DFT results

According to LAK, Sn10Ca5Sr (space group Amm2, no. 38) (remark: doubtful: it includes the strain energy of another functional's geometry) has an energy relative to the composition-weighted average of Sr3Sn5 and Ca3Sn5 in their Cmcm forms of 11.73 meV atom⁻¹.